Calculated properties

the gas-phase dissociative electron attachment e⁻ + SiMe3(OiPr) → SiMe3 + OiPr⁻ was studied in B2GP-PLYP-D3(BJ)//ωB97X-D3(BJ) (remark: not checked against measurements), where its thermochemical threshold energy at 0 K equals 3.34 eV.
the GeH2⁺ (weakly bound adduct) + F + 2e⁻ channel in electron-impact ionization of gas-phase GeH2F was studied in B2GP-PLYP-D3(BJ)//ωB97X-D3(BJ) (remark: not checked against measurements), where its thermochemical threshold energy at 0 K equals 12.98 eV.